[HSE06] ZnSiP2 (space group Pna2_1, #33), +1.5% [100] uniaxial strain: lattice parameter along the a axis = 6.564 Å, cell length b = 7.562 Å, c = 6.196 Å, crystallographic density D_x = 3.357 g cm⁻³, average nearest-neighbor distance = 2.276 Å, shortest center-to-vertex distance in the Si coordination polyhedron = 2.237 Å; vs observed: unstrained ZnSiP2 (I-42d): density = 3.39 g/cm³ (X-ray)
[PET-OMAD-S (machine-learned potential)] Ta5Cr2 (space group R-3m), +0.75% biaxial strain in the (0001) plane: strain energy per atom = 1.307 meV per atom, half-trace of the in-plane stress tensor (compression negative) = 1.799 GPa